1. F interstitial in an amorphous HfO2 stack sandwiched between TiN(001) electrodes, with 5.2 more O atoms per nm², interface 1, 8.8 Å from the electrode's outermost plane, within the amorphous HfO2, 8.6×10¹³ per cm²: HSE06 (remark: one site in one model; only one void was searched; not checked against measurements) formation energy with EF at the electrode Fermi level, relative to F2 molecules -3.06 eV
2. O vacancy in a stack of orthorhombic Hf0.5Zr0.5O2 between W(001) electrodes, in o-Hf0.5Zr0.5O2, 9.0 Å from the electrode surface plane at interface 2, 1 Hf + 2 Zr site coordination, areal density 7.5×10¹³ cm⁻²: LAK (remark: one site in one model; a lone defect's would differ; not checked against measurements) formation energy with EF at the electrode Fermi level, relative to O2 molecules 6.39 eV, energy to transfer this site's O into an inner interstitial site of the electrode (negative if energetically favourable) 6.39 eV, O transfer energy from this site to the nearer interface (negative = favourable) 1.47 eV
3. Cl_i in an amorphous-SiO2 stack bounded by Ru(0001) electrodes, with 1.1 more O atoms per nm², N = 10.5×10¹³ cm⁻², 1.9 Å from the electrode's outermost plane at interface 1: HSE06 (remark: one site in one model; run without spin; not checked against measurements) formation energy with EF at the electrode Fermi level, relative to Cl2 molecules -2.80 eV
4. N on O's site in a stack of amorphous SiO2 between W(110) electrodes with 1.8 more O per nm², 1.3 Å from the electrode's outer plane at interface 1, at a site bonded to 1 Si + 2 W, 8.8×10¹³ per cm²: GGA-PBEsol (remark: one site in one model; not checked against measurements) formation energy with EF at the electrode Fermi level, relative to N2 and O2 molecules 1.84 eV
5. an N vacancy in a stack of monoclinic HfO2(001) between TaN(001) electrodes, in the electrode's outer plane at interface 1, at a site bonded to 5 Ta, 7.5×10¹³ per cm²: LAK (remark: one site in one model; not checked against measurements) formation energy with EF at the electrode Fermi level, relative to N2 molecules 2.34 eV
6. oxygen vacancy in an O-rich Mo(110)/a-SiO2/Mo(110) stack (1.8 additional O per nm²), 2-fold Si-coordinated site in a-SiO2, 3.6 Å from the electrode's outermost plane at interface 1, 8.9×10¹³ cm⁻²: r²SCAN (remark: one site in one model; includes a wider rearrangement of the stack; not checked against measurements) formation energy with EF at the electrode Fermi level, relative to O2 molecules 5.95 eV, energy to transfer this site's O into an inner interstitial site of the electrode (negative if energetically favourable) 4.99 eV, O transfer energy from this site to the nearer interface (negative = favourable) 1.82 eV
7. extra N atom at an interstitial site in a stack of amorphous HfO2 between Ti3AlC(001) electrodes, in the terminating plane of the electrode at interface 1, density 7.2×10¹³ cm⁻²: GGA-PBEsol (remark: one site in one model; not checked against measurements) formation energy with EF at the electrode Fermi level, relative to N2 molecules -2.96 eV
8. N on O's site in a stack of amorphous Al2O3 between Mo(110) electrodes with 6.2 more O per nm², 9.0 Å from the electrode's outer plane at interface 1, in the amorphous Al2O3, at a site bonded to 3 Al, 8.9×10¹³ per cm²: r²SCAN (remark: one site in one model; a lone defect's would differ; not checked against measurements) formation energy with EF at the electrode Fermi level, relative to N2 and O2 molecules 3.92 eV
9. interstitial H in a stack of monoclinic ZrO2(010) between TiN(001) electrodes with 5.5 more O per nm², 2.0 Å from the electrode's outer plane at interface 1, 9.2×10¹³ per cm²: GGA-PBEsol (remark: one site in one model; its own relaxation would lower it; not checked against measurements) formation energy with EF at the electrode Fermi level, relative to H2 molecules -0.25 eV
10. H_O substitutional defect in an Ru(0001)/amorphous HfO2/Ru(0001) metal-insulator-metal stack, d = 1.0 Å from the electrode's outermost plane, interface 1, 3 Hf + 1 Ru coordination, 10.5×10¹³ cm^-2: HSE06 (remark: one site in one model; the defect moves or rebonds away from this site; run without spin; not checked against measurements) formation energy with EF at the electrode Fermi level, relative to H2 and O2 molecules 3.20 eV
11. La substituting for Hf in an orthorhombic Hf0.5Zr0.5O2 capacitor with TiN(111) electrodes and 5.6 additional O atoms per nm², 7-fold O-coordinated site in o-Hf0.5Zr0.5O2, 7.7 Å from the outer electrode plane at interface 1, 6.3×10¹³ cm⁻²: r²SCAN (remark: one site in one model; not checked against measurements) formation energy E_form at the metal electrode's Fermi level (chemical potentials from dhcp La and hcp Hf) 0.40 eV
12. an O vacancy in a stack of monoclinic HfO2(010) between Mo(110) electrodes, 1.6 Å from the electrode's outer plane at interface 1, at a site bonded to 2 Hf + 2 Mo, 9.4×10¹³ per cm²: HSE06 (remark: one site in one model; not checked against measurements) formation energy with EF at the electrode Fermi level, relative to O2 molecules 4.55 eV, energy to transfer this site's O into an inner interstitial site of the electrode (negative if energetically favourable) 4.07 eV, O transfer energy from this site to the nearer interface (negative = favourable) 0.14 eV
13. O_i defect in a TiN(001)/a-SiO2/TiN(001) capacitor stack with an added O areal density of 1.7 nm⁻², N = 8.6×10¹³ cm⁻², 1.8 Å from the electrode's outermost plane at interface 2: HSE06 (remark: one site in one model; not checked against measurements) formation energy with EF at the electrode Fermi level, relative to O2 molecules -4.24 eV
14. O vacancy in amorphous HfO2 stack with W(110) electrodes, 2-fold Hf-coordinated site in a-HfO2, 9.6 Å from the electrode's outermost plane at interface 1, 8.8×10¹³ cm⁻²: HSE06 (remark: one site in one model; only metastable here; not checked against measurements) formation energy with EF at the electrode Fermi level, relative to O2 molecules 6.38 eV, energy to transfer this site's O into an inner interstitial site of the electrode (negative if energetically favourable) 6.90 eV, O transfer energy from this site to the nearer interface (negative = favourable) 2.02 eV
15. Al on Hf's site in a stack of amorphous HfO2 between Pt(111) electrodes, 9.0 Å from the electrode's outer plane at interface 2, in the amorphous HfO2, at a site bonded to 7 O, 9.9×10¹³ per cm²: LAK (remark: one site in one model; the defect moves or rebonds away from this site; includes a wider rearrangement of the stack; run without spin; not checked against measurements) formation energy at the Fermi level of the electrode, with fcc Al and hcp Hf as reservoirs 4.16 eV
16. Al-for-Ti substitution in the TiN(001)/a-Al2O3/TiN(001) stack, electrode termination layer at interface 1, bonded to 5 N and 1 O atoms, sheet density 8.6×10¹³/cm²: HSE06 (remark: one site in one model; a hybrid's energy for a metal is a doubtful reference; not checked against measurements) formation energy at the Fermi level of the electrode, with fcc Al and hcp Ti as reservoirs 1.47 eV
17. oxygen vacancy in TaN(001)/amorphous SiO2/TaN(001) capacitor stack with 4.0 nm⁻² of additional oxygen, 2-fold Si-coordinated site in a-SiO2, 3.9 Å from the electrode's outermost plane at interface 2, 8.0×10¹³ cm⁻²: HSE06 (remark: one site in one model; not checked against measurements) formation energy with EF at the electrode Fermi level, relative to O2 molecules 4.37 eV, O transfer energy from this site to the nearer interface (negative = favourable) 1.06 eV
18. O on C's site in a stack of monoclinic HfO2(001) between TaC(001) electrodes, d = 1.1 Å from the electrode's outermost plane, interface 1, 1 Hf + 5 Ta coordination, 7.5×10¹³ cm^-2: r²SCAN (remark: one site in one model; the defect moves or rebonds away from this site; includes another atom's leaving its site; includes a wider rearrangement of the stack; not checked against measurements) formation energy at the electrode's Fermi level (against O2 molecules and graphite) -3.68 eV
19. substitutional N at the O site in an amorphous Al2O3 stack between W(110) electrodes with 6.2 extra O/nm², d = 1.2 Å from the electrode's outermost plane, interface 1, 1 Al + 3 W coordination, 8.8×10¹³ cm^-2: r²SCAN (remark: one site in one model; not checked against measurements) formation energy with EF at the electrode Fermi level, relative to N2 and O2 molecules 2.06 eV
20. O vacancy in amorphous Al2O3 stack with Ru(0001) electrodes, d = 2.2 Å from the electrode's outermost plane, interface 2, 2 Al + 1 Ru coordination, 10.5×10¹³ cm^-2: LAK (remark: one site in one model; far spins add noise; not checked against measurements) formation energy with EF at the electrode Fermi level, relative to O2 molecules 4.30 eV, energy to transfer this site's O into an inner interstitial site of the electrode (negative if energetically favourable) 5.32 eV, O transfer energy from this site to the nearer interface (negative = favourable) 1.17 eV
21. extra H atom at an interstitial site in an Pt(111)/a-Al2O3/Pt(111) sandwich, interface 1, 8.7 Å from the electrode's outermost plane, within the amorphous Al2O3, 9.9×10¹³ per cm²: LAK (remark: one site in one model; includes a wider rearrangement of the stack; a lone defect's would differ; run without spin; only one void was searched; not checked against measurements) formation energy with EF at the electrode Fermi level, relative to H2 molecules 0.31 eV
22. Si on Al's site in a stack of amorphous Al2O3 between TaN(001) electrodes with 4.8 more O per nm², 2.9 Å from the electrode's outer plane at interface 1, at a site bonded to 4 O, 8.0×10¹³ per cm²: GGA-PBEsol (remark: one site in one model; includes a wider rearrangement of the stack; not checked against measurements) formation energy at the electrode's Fermi level (against Si and fcc Al) 1.35 eV
23. La on Hf's site in a stack of amorphous HfO2 and amorphous SiO2 between TiN(001) electrodes with 1.7 more O per nm², 11.2 Å from the electrode's outer plane at interface 2 (with the amorphous SiO2) and 0.3 Å from the boundary between the oxides, in the amorphous HfO2, at a site bonded to 6 O, 8.6×10¹³ per cm²: LAK (remark: one site in one model; includes a wider rearrangement of the stack; not checked against measurements) formation energy E_form at the metal electrode's Fermi level (chemical potentials from dhcp La and hcp Hf) -1.76 eV
24. O on N's site in a stack of amorphous Ta2O5 between TiN(001) electrodes, in the electrode's outer plane at interface 1, at a site bonded to 1 Ta + 5 Ti, 8.6×10¹³ per cm²: GGA-PBEsol (remark: one site in one model; not checked against measurements) formation energy with EF at the electrode Fermi level, relative to O2 and N2 molecules -1.66 eV